First-principles data

TaN (space group P-62m) by r2SCAN meta-GGA → directionally averaged bare plasma frequency 3.233 eV, in-plane Drude plasma frequency 3.233 eV, unscreened plasma frequency along c 3.234 eV, direction-averaged ρλ 36.29 10⁻¹⁶ Ω m², basal-plane ρλ 35.13 10⁻¹⁶ Ω m², c-axis resistivity scaling figure of merit (ρ_0λ) 38.85 10⁻¹⁶ Ω m²
B2 MgRh by r2SCAN meta-GGA → directionally averaged bare plasma frequency 7.197 eV, direction-averaged ρλ 7.720 10⁻¹⁶ Ω m²
B2 IrAl (space group Pm3̄m), external pressure of 4 GPa by GGA-PBEsol → directionally averaged bare plasma frequency 4.364 eV, direction-averaged ρλ 23.38 10⁻¹⁶ Ω m²
B2 YRh by DFT-LDA (remark: doubtful) → directionally averaged bare plasma frequency 4.334 eV
PtCoO₂ delafossite, biaxial ε_∥ = +3%, (0001) plane by r2SCAN meta-GGA → directionally averaged bare plasma frequency 4.715 eV, in-plane Drude plasma frequency 5.774 eV, direction-averaged ρλ 23.03 10⁻¹⁶ Ω m², basal-plane ρλ 15.36 10⁻¹⁶ Ω m², strain energy per atom 25.94 meV atom⁻¹, mean biaxial stress (tension positive) 12.68 GPa
TaMoCO (space group P3m1) by GGA-PBEsol (remark: doubtful) → directionally averaged bare plasma frequency 4.776 eV, in-plane Drude plasma frequency 5.562 eV
rhombohedral antimony, external pressure of 0.5 GPa by r2SCAN meta-GGA → directionally averaged bare plasma frequency 2.488 eV, in-plane Drude plasma frequency 2.846 eV, unscreened plasma frequency along c 1.542 eV, direction-averaged ρλ 80.20 10⁻¹⁶ Ω m², basal-plane ρλ 63.09 10⁻¹⁶ Ω m², c-axis resistivity scaling figure of merit (ρ_0λ) 175.2 10⁻¹⁶ Ω m²
AlB2-type TiB2 (space group P6/mmm) by r2SCAN meta-GGA (remark: doubtful) → directionally averaged bare plasma frequency 3.653 eV, in-plane Drude plasma frequency 3.729 eV, unscreened plasma frequency along c 3.496 eV
NbCu (space group P6₃/mmc) by GGA-PBEsol → directionally averaged bare plasma frequency 2.888 eV, in-plane Drude plasma frequency 2.977 eV, unscreened plasma frequency along c 2.700 eV, direction-averaged ρλ 23.06 10⁻¹⁶ Ω m², basal-plane ρλ 22.23 10⁻¹⁶ Ω m², c-axis resistivity scaling figure of merit (ρ_0λ) 24.91 10⁻¹⁶ Ω m²
titanium diantimonide (space group I4/mcm), biaxial ε_∥ = +1%, (001) plane by GGA-PBEsol → directionally averaged bare plasma frequency 1.636 eV, in-plane Drude plasma frequency 1.519 eV, unscreened plasma frequency along c 1.847 eV, direction-averaged ρλ 66.61 10⁻¹⁶ Ω m², basal-plane ρλ 83.09 10⁻¹⁶ Ω m², c-axis resistivity scaling figure of merit (ρ_0λ) 47.70 10⁻¹⁶ Ω m²
PtCuAl₄ (space group I422) by GGA-PBEsol → directionally averaged bare plasma frequency 6.812 eV, in-plane Drude plasma frequency 7.054 eV, unscreened plasma frequency along c 6.301 eV, direction-averaged ρλ 9.652 10⁻¹⁶ Ω m², basal-plane ρλ 9.380 10⁻¹⁶ Ω m², c-axis resistivity scaling figure of merit (ρ_0λ) 10.25 10⁻¹⁶ Ω m²
B2 PdCu (space group Pm-3m) by GGA-PBEsol → directionally averaged bare plasma frequency 5.972 eV, direction-averaged ρλ 8.552 10⁻¹⁶ Ω m², ν_VRH 0.368